Calculated properties

crystal, space group, system, method, remark, result
VB₃ (vanadium boride), C2/m, -, BLYP, -, "near-Fermi-level density of states (DOS, window half-width ≈ 0.2 eV) 0.196 states/eV per atom"
Sn₅Ge₃O₈, Pmm2, -, rev-vdW-DF2, -, lowest zone-centre optic mode frequency (negative when imaginary) 49.52 cm-1
Co₃Al₂Si (cobalt aluminum silicide), P4/mmm, "point defect Sn_Al, sublattice concentration 1/8", PBEsol+DMFT, -, highest long-lived on-site d-electron moment in the paramagnetic (PM) phase 0.295 Bohr magnetons; maximum short-time (τ = 0) d-shell moment 1.329 Bohr magnetons
Ga₆AlSb₇ (gallium aluminum antimonide), P1, "neutral point defect Ga_Sb (site 2 of 7), pure-element reservoirs, 28-atom supercell", OFR2, doubtful: it includes the strain energy of another functional's geometry, defect formation energy 1.40 eV
Ti-Fe-Ni-Al compound TiFeNiAl, F-43m, "neutral point defect Fe_Ti, pure-element reservoirs, 32-atom supercell", PET-OMat-S (machine-learned potential), -, defect formation energy 1.05 eV
HfZr2TaSe8, P2/m, "neutral Zr vacancy (site 1 of 2), 24-atom cell", r²SCAN, -, "near-Fermi-level density of states (DOS, window half-width ≈ 0.4 eV) 0.533 states/eV per atom"
Pb₃Cd₅S₆Te₂, Cm, -, HSE, -, theoretical largest E_g near the Fermi energy 1.685 eV; theoretical ε(lowest unoccupied) − ε(highest occupied) 1.685 eV
Ca₂Pb₂TeS₃, I4/mmm, -, GGA-PBEsol, -, bulk modulus B_0 54 GPa
Mg-Rh-Ga compound Mg₅Rh₄Ga₂, P-1, -, PET-OMat-S (machine-learned potential), -, arithmetic mean of the Voigt and Reuss shear moduli 35.46 GPa; VRH Young's modulus 94.88 GPa; ν (Hill average) 0.338; polycrystalline longitudinal elastic wave velocity v_l 4.854 km/s; transverse sound velocity v_t of the polycrystalline aggregate 2.402 km/s; Debye temperature (elastic) 315.2 K
CsTlTe (cesium thallium telluride), P3m1, "(11-20) surface, 9.9 Å slab", GGA-PBEsol, -, IP 3.70 eV
Ti-Au-Al compound Ti₃Au₄Al, I4/mmm, "(1 0 0) surface, 4.4 Å slab", r²SCAN, -, "near-Fermi-level density of states (DOS, window half-width ≈ 0.2 eV) 0.724 states/eV per atom; spin polarisation in the vicinity of the Fermi level 24.51 %; highest spin magnetic moment among all atomic sites 1.118 Bohr magnetons"
Y-Cu-Ga compound Y₂CuGa, Fm-3m, "(1 1 0) surface, 12.3 Å slab", optB88-vdW, doubtful: it includes the strain energy of another functional's geometry, surface energy σ 1.21 J/m²